First-principles data

## Nb3Ru7Ir2 [P-4m2]
r2SCAN+D3(BJ)-ATM results
density of states within about 0.4 eV of the Fermi energy: 0.928 states/eV per atom